First-principles data

At the DFT (LDA) level, zirconium-doped wurtzite AlN (6.25% of the cation sites) with 2.08% compensating cation vacancies ((0001) film at -2% biaxial strain, one quasi-random Al44Zr3N48 cell, uniform polarization reversal through the layered hexagonal structure) (remark: not checked against measurements) shows a switching barrier of 444.7 meV per formula unit, an energy of the reversed state relative to the start, with the dopants left in place of 0.2 meV per formula unit and a spontaneous polarization (half the charge switched along c) of 137.4 μC/cm².

At the DFT-PBEsol level, wurtzite ZnO with Li on 16.7% of the cation sites and Al on 16.7% of the cation sites (stress-free, one quasi-random Zn32Li8Al8O48 cell, lowest unconstrained path found for polarization reversal in 48 formula units) (remark: not checked against measurements) shows a switching barrier of 41.6 meV per formula unit.

At the r²SCAN+rVV10 level, La-substituted polar orthorhombic HfO$_2$ with La on 6.25% of cation sites and 1.56% of the O sites vacant to compensate it ((001) film at 0% biaxial strain, one quasi-random Hf30La2O63 cell, lowest unconstrained path found for polarization reversal in 32 formula units) (remark: not checked against measurements) shows a switching barrier of 38.2 meV per formula unit.

At the DFT (LDA) level, wurtzite AlN with Si on 4.17% of the cation sites and C on 4.17% of the anion sites (stress-free, one quasi-random Al46Si2C2N46 cell, lowest unconstrained path found for polarization reversal in 48 formula units) (remark: not checked against measurements) shows a switching barrier of 92.3 meV per formula unit.

According to HSE06 on r²SCAN+rVV10 geometries, polar o-Hf$_{0.25}$Zr$_{0.75}$O$_2$ with 6.25% of the cations replaced by Ti (stress-free, one quasi-random Zr23Hf7Ti2O64 cell, lowest unconstrained path found for polarization reversal in 32 formula units) (remark: not checked against measurements; may be too low; the saddle is unconfirmed) has a switching barrier of 31.3 meV per formula unit.

At the DFT-PBEsol level, wurtzite AlN co-doped with Li (4.17% of cation sites) and Si (8.33% of cation sites) (stress-free, one quasi-random Al42Si4Li2N48 cell, uniform polarization reversal through the layered hexagonal structure) (remark: not checked against measurements) shows a switching barrier of 195.9 meV per formula unit, an energy of the reversed state relative to the start, with the dopants left in place of -3.0 meV per formula unit and a spontaneous polarization (half the charge switched along c) of 134.7 μC/cm².

According to r²SCAN+rVV10, polar orthorhombic (Pca21) Hf0.5Zr0.5O2 with Er on 6.25% of the cation sites and compensating vacancies on 1.56% of the O sites ((111) film at +2% biaxial strain, one quasi-random Hf15Zr15Er2O63 cell, uniform polarization reversal with the polar and spacer layers swapping roles) (remark: not checked against measurements) has a switching barrier of 28.9 meV per formula unit, an energy of the reversed state relative to the start, with the dopants left in place of 8.4 meV per formula unit, a spontaneous polarization (half the charge switched along c) of 43.0 μC/cm² and a spontaneous polarization (normal to the film) of 24.4 μC/cm².

According to DFT (LDA), anion-doped polar o-ZrO$_2$ with 3.12% of the anion sites occupied by N and 1.56% of the O sites vacant as charge compensation ((111) film at -2% biaxial strain, Zr32O61N2 cell, lowest unconstrained path found for polarization reversal in 32 formula units) (remark: not checked against measurements) has a switching barrier of 20.3 meV per formula unit.

According to DFT (r2SCAN), V- and N-doped o-ZrO$_2$ (Pca2₁), V on 6.25% of cation sites and N on 3.12% of anion sites (stress-free, one quasi-random Zr30V2O62N2 cell, uniform polarization reversal with the polar and spacer layers swapping roles) (remark: not checked against measurements) has a switching barrier of 24.5 meV per formula unit, an energy of the reversed state relative to the start, with the dopants left in place of 15.1 meV per formula unit and a spontaneous polarization (half the charge switched along c) of 40.9 μC/cm².

At the DFT (LDA) level, La/Ta co-substituted Pca2₁ HfO$_2$ (La on 6.25% of cation sites, Ta on 6.25% of cation sites) ((001) film at +2% biaxial strain, one quasi-random Hf28La2Ta2O64 cell, lowest unconstrained path found for polarization reversal in 32 formula units) (remark: not checked against measurements; the path passes a structure below both polar states) shows a switching barrier of 19.9 meV per formula unit.

According to DFT-PBEsol, Zn-substituted polar orthorhombic Hf$_{0.5}$Zr$_{0.5}$O$_2$ with Zn on 3.12% of cation sites and 1.56% of the O sites vacant to compensate it ((001) film at 0% biaxial strain, one quasi-random Zr16Hf15ZnO63 cell, uniform polarization reversal with oxygen crossing the cation planes, through Pbcm) (remark: not checked against measurements) has a switching barrier of 145.7 meV per formula unit, an energy of the reversed state relative to the start, with the dopants left in place of 0.6 meV per formula unit and a spontaneous polarization (half the charge switched along c) of 66.3 μC/cm².

At the DFT (LDA) level, Y- and Cl-doped o-ZrO$_2$ (Pca2₁), Y on 6.25% of cation sites and Cl on 3.12% of anion sites (stress-free, one quasi-random Zr30Y2O62Cl2 cell, uniform polarization reversal with oxygen crossing the cation planes, through Pbcm) (remark: not checked against measurements) shows a switching barrier of 108.3 meV per formula unit, an energy of the reversed state relative to the start, with the dopants left in place of 1.4 meV per formula unit and a spontaneous polarization (half the charge switched along c) of 61.8 μC/cm².

At the HSE06 on r²SCAN+rVV10 geometries level, wurtzite AlN co-doped with Li (8.33% of cation sites) and Hf (16.7% of cation sites) (stress-free, one quasi-random Al36Hf8Li4N48 cell, uniform polarization reversal through the layered hexagonal structure) (remark: not checked against measurements) shows a switching barrier of 101.6 meV per formula unit.

At the DFT-PBEsol level, Gd-substituted polar orthorhombic Hf$_{0.25}$Zr$_{0.75}$O$_2$ with Gd on 6.25% of cation sites and 1.56% of the O sites vacant to compensate it (stress-free, one quasi-random Zr23Hf7Gd2O63 cell, lowest unconstrained path found for polarization reversal in 32 formula units) (remark: not checked against measurements) shows a switching barrier of 31.9 meV per formula unit.

According to HSE06 on r²SCAN+rVV10 geometries, La/Ta co-substituted Pca2₁ ZrO$_2$ (La on 6.25% of cation sites, Ta on 6.25% of cation sites) ((001) film at 0% biaxial strain, one quasi-random Zr28La2Ta2O64 cell, uniform polarization reversal through the tetragonal structure) (remark: not checked against measurements) has a switching barrier of 30.6 meV per formula unit.

According to HSE06 on r²SCAN+rVV10 geometries, polar orthorhombic (Pca21) HfO2 with Y on 9.38% of the cation sites and V on 9.38% of the cation sites (stress-free, one quasi-random Hf26Y3V3O64 cell, uniform polarization reversal with the polar and spacer layers swapping roles) (remark: not checked against measurements; may be too low, as this method's own top may lie elsewhere; another path to the same state is lower) has a switching barrier of 21.0 meV per formula unit.

According to DFT (LDA), Al/W co-substituted Pca2₁ Hf$_{0.5}$Zr$_{0.5}$O$_2$ (Al on 6.25% of cation sites, W on 3.12% of cation sites) (stress-free, one quasi-random Zr15Hf14Al2WO64 cell, lowest unconstrained path found for polarization reversal in 32 formula units) (remark: not checked against measurements; may be too low; the saddle is unconfirmed) has a switching barrier of 23.8 meV per formula unit.

According to HSE06 on r²SCAN+rVV10 geometries, Mg-substituted polar orthorhombic Hf$_{0.5}$Zr$_{0.5}$O$_2$ with Mg on 3.12% of cation sites and 1.56% of the O sites vacant to compensate it ((001) film at +3% biaxial strain, one quasi-random Zr16Hf15MgO63 cell, uniform polarization reversal with oxygen crossing the cation planes, through Pbcm) (remark: not checked against measurements) has a switching barrier of 195.5 meV per formula unit.

According to DFT-PBEsol, lanthanum-doped wurtzite ZnO (12.5% of the cation sites) with 6.25% compensating cation vacancies (stress-free, one quasi-random Zn39La6O48 cell, uniform polarization reversal through the layered hexagonal structure) (remark: not checked against measurements) has a switching barrier of 142.8 meV per formula unit, an energy of the reversed state relative to the start, with the dopants left in place of 23.1 meV per formula unit and a spontaneous polarization (half the charge switched along c) of 83.3 μC/cm².

According to DFT-PBEsol, polar orthorhombic (Pca21) Hf0.5Zr0.5O2 with Se on 3.12% of the anion sites (stress-free, one quasi-random Hf16Zr16O62Se2 cell, uniform polarization reversal with the polar and spacer layers swapping roles) (remark: not checked against measurements) has a switching barrier of 104.5 meV per formula unit, an energy of the reversed state relative to the start, with the dopants left in place of 43.6 meV per formula unit and a spontaneous polarization (half the charge switched along c) of 58.7 μC/cm².

According to DFT-PBEsol, Sr/Ta co-substituted Pca2₁ Hf$_{0.5}$Zr$_{0.5}$O$_2$ (Sr on 6.25% of cation sites, Ta on 12.5% of cation sites) (stress-free, one quasi-random Hf13Zr13Ta4Sr2O64 cell, uniform polarization reversal with oxygen crossing the cation planes, through Pbcm) (remark: not checked against measurements) has a switching barrier of 143.2 meV per formula unit, an energy of the reversed state relative to the start, with the dopants left in place of -0.7 meV per formula unit and a spontaneous polarization (half the charge switched along c) of 72.3 μC/cm².

At the r²SCAN+rVV10 level, Sc/W co-substituted Pca2₁ Hf$_{0.5}$Zr$_{0.5}$O$_2$ (Sc on 6.25% of cation sites, W on 3.12% of cation sites) (stress-free, one quasi-random Zr15Hf14Sc2WO64 cell, uniform polarization reversal with oxygen crossing the cation planes, through Pbcm) (remark: not checked against measurements) shows a switching barrier of 148.0 meV per formula unit, an energy of the reversed state relative to the start, with the dopants left in place of 2.3 meV per formula unit and a spontaneous polarization (half the charge switched along c) of 67.9 μC/cm².

According to DFT (r2SCAN), polar orthorhombic (space group No. 29) ZrO$_2$ co-substituted with La (3.12% of cation sites) and Sc (3.12% of cation sites) plus compensating O-site vacancies (1.56% of O sites) (stress-free, one quasi-random Zr30LaScO63 cell, uniform polarization reversal with the polar and spacer layers swapping roles) (remark: not checked against measurements) has a switching barrier of 38.0 meV per formula unit, an energy of the reversed state relative to the start, with the dopants left in place of 15.6 meV per formula unit and a spontaneous polarization (half the charge switched along c) of 46.0 μC/cm².

At the DFT-PBEsol level, Ga-substituted polar orthorhombic Hf$_{0.75}$Zr$_{0.25}$O$_2$ with Ga on 12.5% of cation sites and 3.12% of the O sites vacant to compensate it (stress-free, one quasi-random Hf21Zr7Ga4O62 cell, lowest unconstrained path found for polarization reversal in 32 formula units) (remark: not checked against measurements) shows a switching barrier of 48.1 meV per formula unit.

According to DFT (LDA), O-substituted wurtzite Al$_{0.75}$Sc$_{0.25}$N (anion-site fraction 6.25%) with compensating cation vacancies (cation-site fraction 2.08%) ((0001) film at -2% biaxial strain, one quasi-random Al35Sc12N45O3 cell, uniform polarization reversal through the layered hexagonal structure) (remark: not checked against measurements) has a switching barrier of 385.8 meV per formula unit and an energy of the reversed state relative to the start, with the dopants left in place of 9.4 meV per formula unit.

At the HSE06 on r²SCAN+rVV10 geometries level, Ga-substituted polar orthorhombic ZrO$_2$ with Ga on 6.25% of cation sites and 1.56% of the O sites vacant to compensate it ((111) film at +2% biaxial strain, one quasi-random Zr30Ga2O63 cell, lowest unconstrained path found for polarization reversal in 32 formula units) (remark: not checked against measurements; the saddle is unconfirmed; may be too low) shows a switching barrier of 59.9 meV per formula unit.

According to DFT (LDA), polar orthorhombic (Pca21) HfO2 with Gd on 6.25% of the cation sites and compensating vacancies on 1.56% of the O sites ((001) film at -3% biaxial strain, one quasi-random Hf30Gd2O63 cell, uniform polarization reversal with the polar and spacer layers swapping roles) (remark: not checked against measurements) has a switching barrier of 61.7 meV per formula unit, an energy of the reversed state relative to the start, with the dopants left in place of 28.7 meV per formula unit and a spontaneous polarization (half the charge switched along c) of 59.5 μC/cm².

At the r²SCAN+rVV10 level, polar orthorhombic (Pca21) Hf0.5Zr0.5O2 with Sn on 6.25% of the cation sites ((111) film at +2% biaxial strain, one quasi-random Hf15Zr15Sn2O64 cell, uniform polarization reversal with the polar and spacer layers swapping roles) (remark: not checked against measurements; another path to the same state is lower) shows a switching barrier of 50.4 meV per formula unit.

According to HSE06 on r²SCAN+rVV10 geometries, Y/Ta co-substituted Pca2₁ HfO$_2$ (Y on 6.25% of cation sites, Ta on 6.25% of cation sites) ((001) film at 0% biaxial strain, one quasi-random Hf28Y2Ta2O64 cell, uniform polarization reversal through the tetragonal structure) (remark: not checked against measurements) has a switching barrier of 67.8 meV per formula unit.

According to DFT-PBEsol, wurtzite AlN co-doped with Zn (16.7% of cation sites) and Hf (16.7% of cation sites) ((0001) film at 0% biaxial strain, one quasi-random Al32Zn8Hf8N48 cell, lowest unconstrained path found for polarization reversal in 48 formula units) (remark: not checked against measurements) has a switching barrier of 72.2 meV per formula unit.

At the HSE06 on r²SCAN+rVV10 geometries level, Lu-substituted polar orthorhombic ZrO$_2$ with Lu on 6.25% of cation sites and 1.56% of the O sites vacant to compensate it ((111) film at 0% biaxial strain, one quasi-random Zr30Lu2O63 cell, uniform polarization reversal with oxygen crossing the cation planes, through Pbcm) (remark: not checked against measurements) shows a switching barrier of 168.4 meV per formula unit.

At the DFT (r2SCAN) level, La/Nb co-substituted Pca2₁ HfO$_2$ (La on 6.25% of cation sites, Nb on 6.25% of cation sites) ((001) film at 0% biaxial strain, one quasi-random Hf28La2Nb2O64 cell, uniform polarization reversal through the tetragonal structure) (remark: not checked against measurements) shows a switching barrier of 53.9 meV per formula unit, an energy of the reversed state relative to the start, with the dopants left in place of -5.8 meV per formula unit and a spontaneous polarization (half the charge switched along c) of 49.4 μC/cm².